Calculated properties

Y6BiO12 (space group R-3), N substituting for O (4-fold site), 8.33% N by AM05 → electronic DOS in a window of about ±0.4 eV centered on the Fermi energy 0.037 states/eV per atom
BaPd₃Ge (barium palladium germanide) (space group Imma), gallium substituting for germanium (Ga_Ge), substitution level 1/6 by rev-vdW-DF2 → electronic DOS in a window of about ±0.4 eV centered on the Fermi energy 0.390 states/eV per atom
auricupride (AuCu₃), tungsten substituting for gold (W_Au), substitution level 1/8 by HSE06 hybrid DFT → electronic DOS in a window of about ±0.4 eV centered on the Fermi energy 0.280 states/eV per atom
YSc₂N₃ (yttrium scandium nitride) (space group P3̄m1), zirconium substituting for scandium (Zr_Sc), substitution level 1/8 by TPSS → electronic DOS in a window of about ±0.4 eV centered on the Fermi energy 0.090 states/eV per atom